When Rh₃Cu [R3̄m, No. 166] is calculated with r2SCAN meta-GGA, the E_form is 0.03 eV/atom.
We ran r²SCAN+U on Fe₅SiO₈ [R3m, No. 160] and found that its net magnetic moment μ is 0.86 μB per atom.